DFT results

formula  symmetry  case  method  remark  electron spin dipole-dipole part of the fine-structure parameter D [MHz]  magnitude of the transverse zero-field splitting from dipolar spin-spin coupling alone [MHz]
ZrSiO4  I41/amd  N on O's site, charge +3, spin 1, about C1 symmetry  HSE  such values missed their lab check; this charge is never the stable one; a lower, rearranged state exists; not corrected for spin contamination  45480  262